First-principles data

Formula & Space group & System & Functional & Formation energy [eV per atom] \\
\hline
Sr & Fm-3m & no spin & r²SCAN+rVV10 & 0.01 \\
LiAgSnF6 & R3, rhombohedral & - & DFT (r2SCAN) & -2.50 \\